c-Si, substitutional S dopant next to a substitutional Pt dopant (S_Si–Pt_Si), μ_tot(q = +2) = 0 μB, μ_tot(q = +1) = 1 μB; HSE (remark: such energies were too low in their lab check); vertical transition energy for radiative electron capture, initial charge state +2 0.73 eV; vertical photoionization energy for electron emission from charge state +1 0.98 eV; photon energy of vertical emission on hole capture at charge +1, if radiative 0.16 eV; E_abs for hole photoemission to the valence band from q = +2 (vertical) 0.41 eV
alpha-quartz SiO2 (P3221), interstitial B, net spin 0 μB at charge +1 and 1 μB at charge 0, in a metastable form at charge +1; DD-r²SCAN (remark: one charge is never the lowest (negative U); such values missed their lab check); vertical transition energy for radiative electron capture, initial charge state +1 2.53 eV; vertical photoionization energy for electron emission from charge state 0 5.88 eV; photon energy of vertical emission on hole capture at charge 0, if radiative 4.71 eV; E_abs for hole photoemission to the valence band from q = +1 (vertical) 8.05 eV
monoclinic HfO2 (P21/c), vacancy of O next to interstitial H, on the O site with 3 Hf neighbours at a mean 2.08 Å, net spin 0 μB at charge +3 and 1 μB at charge +2; HSE (remark: one charge is never the lowest (negative U); the pair isn't bound at some charges; the host also self-traps holes; such energies were too low in their lab check); photon energy of vertical emission on hole capture at charge +2, if radiative 2.27 eV; E_abs for hole photoemission to the valence band from q = +3 (vertical) 4.80 eV